RuInO4 (ruthenium indium oxide) (space group P2/c) by PBEsol+DMFT (remark: not the ground state) -> largest lasting moment of a d shell in the paramagnet 2.310 μB, largest instantaneous moment of a d shell 2.634 μB
CuSiO3 (space group Pmma), Pd_Cu, 1 in every 6 substituted by PBEsol+DMFT (remark: not the ground state) -> largest lasting moment of a d shell in the paramagnet 0.863 μB, largest instantaneous moment of a d shell 0.939 μB
Nb2Hf2S7Te (space group Cm), As_S (site 2 of 7), 1 in every 14 substituted by PBEsol+DMFT -> largest lasting moment of a d shell in the paramagnet 0.285 μB, largest instantaneous moment of a d shell 1.700 μB
PdNi7 (space group P4/mmm) by PBEsol+DMFT -> largest lasting moment of a d shell in the paramagnet 0.398 μB, largest instantaneous moment of a d shell 1.050 μB
Zr-Nb-Mn compound ZrNbMn2 (space group Fm-3m), (110)-oriented surface, 4.4-Å-thick slab by PBEsol+DMFT -> largest lasting moment of a d shell in the paramagnet 1.831 μB, largest instantaneous moment of a d shell 2.656 μB, mass enhancement of the quasiparticles 3.157
Zr2TiV3N8 (zirconium titanium vanadium nitride) (space group Cm) by PBEsol+DMFT -> largest lasting moment of a d shell in the paramagnet 0.345 μB, largest instantaneous moment of a d shell 1.668 μB, mass enhancement of the quasiparticles 1.280
Fe3Pt4In (space group Pmmm) by PBEsol+DMFT -> largest lasting moment of a d shell in the paramagnet 2.726 μB, largest instantaneous moment of a d shell 2.891 μB
Ba3MnN3 (barium manganese nitride) (space group P6_3/m), Ca_Ba, 1 in every 12 substituted by PBEsol+DMFT -> largest lasting moment of a d shell in the paramagnet 1.603 μB, largest instantaneous moment of a d shell 2.215 μB